According to transition-state theory on ωB97M-V//r²SCAN+rVV10, the reaction OH* + BuNH2 → C4H10N* + H2O (BuNH2 = butylamine) on methylated amorphous SiO₂ with 2.8 × 10¹⁴ Si-CH₃/cm² and 1.4 × 10¹⁴ OH/cm² (SiOCH model) (1.45 nm² supercell, gas pressure 10 Pa) (remark: r2SCAN+rVV10 missed its lab check on sticking probabilities; one patch of a glass that a learned potential made; the slab may have a lower form) has a common logarithm of the net per-site reaction rate in s⁻¹ at 150 °C, competition from other reactions ignored of -7.6, a common logarithm of the net per-site reaction rate in s⁻¹ at 250 °C, competition from other reactions ignored of -6.4, a common logarithm of the net per-site reaction rate in s⁻¹ at 350 °C, competition from other reactions ignored of -5.5 and a common logarithm of the net per-site reaction rate in s⁻¹ at 450 °C, competition from other reactions ignored of -4.9.